First-principles data

ZnC4N6 (No. 62) was studied in r2SCAN+rVV10, where its conduction-band effective mass equals 1.70 m_0.